First-principles data

We ran LAK on r2SCAN geometries on an O atom (bonded to 3 Zn; 2.98 Å from the defect) at interstitial H (charge +1; as a hydroxyl; nearest metals Zn at 2.5 Å, Ga at 2.5 Å, Zn at 2.6 Å, Zn at 2.9 Å and Zn at 3.1 Å) in amorphous Ga-Zn oxide (Ga:Zn = 1:2) (remark: such values missed their lab check; a learned potential made the glass) and found that its quadrupole coupling C_Q of ¹⁷O is 3.90 MHz.

We ran HSE06 on r2SCAN geometries on an O atom (bonded to 2 In and 2 Zn; 3.68 Å from the defect) at an O vacancy holding two H (charge 0; as two H on metals; the missing O was bonded to 3 In; nearest metals In at 1.9 Å, In at 2.3 Å, In at 2.4 Å, Zn at 3.2 Å and Zn at 3.3 Å) in non-crystalline In-Zn oxide of metal composition In:Zn = 1:1 (remark: such values missed their lab check; a learned potential made the glass; includes a lasting rearrangement of the glass) and found that its quadrupole coupling C_Q of ¹⁷O is -1.45 MHz.

When an O atom (bonded to 3 In; 3.21 Å from the defect) at an O vacancy holding one H (charge -1; as H on metal; the missing O was bonded to 2 In and 1 Ga; nearest metals In at 1.9 Å, In at 2.0 Å, Ga at 2.8 Å, In at 3.4 Å and In at 3.4 Å) in non-crystalline In-Ga oxide of metal composition In:Ga = 2:1 is calculated with r2SCAN (remark: such values missed their lab check; a learned potential made the glass; it may ionize in a larger cell; metals trap two of the electrons, and in HSE06 such forms are almost never as stable as charge +1; includes a lasting rearrangement of the glass), the quadrupole coupling C_Q of ¹⁷O is 3.06 MHz and the field-gradient asymmetry η is 0.78.

We ran LAK on r2SCAN geometries on an O atom (bonded to 2 Ga and 1 Zn; to 1 In, 2 Ga and 1 Zn without the defect; 2.57 Å from the defect) at interstitial H (charge -1; as a hydroxyl; nearest metals Zn at 2.4 Å, Ga at 2.4 Å, Ga at 2.5 Å, Ga at 2.7 Å and In at 2.9 Å) in amorphous indium gallium zinc oxide with an atomic ratio of In:Ga:Zn = 3:2:1 (remark: such values missed their lab check; a learned potential made the glass; metals trap two of the electrons, and in HSE06 such forms are almost never as stable as charge +1; includes a lasting rearrangement of the glass) and found that its quadrupole coupling C_Q of ¹⁷O is 3.97 MHz.